Calculations on the (11-20) facet of AgInTe2 (silver indium ditelluride) (R-3m) (6.3 Å film) with DFT-r2SCAN yield a work function Φ of 4.72 eV.